Computed values

* RuSi (ruthenium monosilicide) (Pm$\bar{3}$m), Ru-rich by 0.2 at.%: RPBE + dilute-defect thermodynamics (remark: the same calculation in r2SCAN missed its lab check on diffusion in compounds; may depend on the cell's size) E$_{a}$ = E$_{f}$ + E$_{m}$ for diffusion mediated by Si antisite-vacancy pairs at 300 °C, effective value 7.42 eV
* Ti$_{5}$Si$_{3}$ (pentatitanium trisilicide) (P6$_{3}$/mcm), Ti-rich by 0.2 at.%: r2SCAN + dilute-defect thermodynamics (remark: this method missed its lab check on diffusion in compounds; a lower path may exist; uses lower magnetic states in which it wasn't relaxed) E$_{a}$ = E$_{f}$ + E$_{m}$ for diffusion in the ab plane mediated by Si antisite-vacancy pairs at 300 °C, effective value 11.19 eV, E$_{a}$ = E$_{f}$ + E$_{m}$ for diffusion in the ab plane mediated by Ti antisite-vacancy pairs at 300 °C, effective value 4.32 eV, effective activation energy of diffusion perpendicular to the c axis at 300 °C, Si interstitial mechanism, formation and migration included 7.20 eV, effective activation energy of diffusion perpendicular to the c axis at 300 °C, Ti interstitial mechanism, formation and migration included 4.85 eV
* Zr$_{2}$Si (dizirconium silicide) (I4/mcm), Zr-rich by 0.2 at.%: RPBE + dilute-defect thermodynamics (remark: the same calculation in r2SCAN missed its lab check on diffusion in compounds; a lower path may exist) apparent c-axis diffusion activation energy at 300 °C, Si antisite–vacancy complex mechanism, formation plus migration 10.76 eV